Computed values

With r²SCAN, we obtain for an O atom (bonded to 2 In, 1 Ga and 1 Zn; 3.90 Å from the defect) at interstitial H (charge -1; as a hydroxyl; nearest metals Ga at 2.3 Å, Zn at 2.6 Å, Ga at 2.7 Å, Ga at 3.0 Å and In at 3.6 Å) in amorphous InGaZnO4 of low density (5.24 g/cm³) (remark: not checked against measurements; a learned potential made the glass; metals trap two of the electrons, and in HSE06 such forms are almost never as stable as charge +1; without the cell's charged background, about 0.2 eV higher per unit of positive charge; with the core hole its sign may differ) an initial-state O 1s core-level binding energy shift relative to the O average in the defect-free film of -0.18 eV and an O 1s binding energy shift without final-state effects, relative to the same atom in the absence of the defect of 0.07 eV.